DFT results

surface reaction SiCl2_ads → SiCl_ads + Cl_ads on C54-type TiSi2(131) terminated by both Si and Ti atoms (axis convention a < b < c) / rev-vdW-DF2 / stretched Si-Cl bond length in the TS geometry (bond breaking): 2.56 Å / ν‡ (magnitude of the imaginary frequency, fixed slab): 41 1/cm / q_ads(TS), net Bader charge: -0.87 e / zero-point energy contribution to the forward activation barrier: 0.00 eV